{"formula": "ordered Al0.75Ga0.25Sb", "sg": "P-43m", "xc": "PBE+D3", "shear modulus (Hill average) [GPa]": 30.94, "Young's modulus (Hill average) [GPa]": 77.80, "energy of mixing from GaSb and AlSb in the F-43m structure [meV/atom]": 2.599, "Poisson's ratio (Hill average)": 0.257, "Vickers hardness (empirical estimate) [GPa]": 4.673, "longitudinal speed of sound in a polycrystal [km/s]": 4.619}